Simulation summary

## tetragonal Ni₂PtCoRu₂ [#99]
r²SCAN results
remark: doubtful
volume: 12 Å³ per atom

## orthorhombic ZnTa₃N [#63], 2 GPa
GGA-PBEsol results
volume: 14 Å³ per atom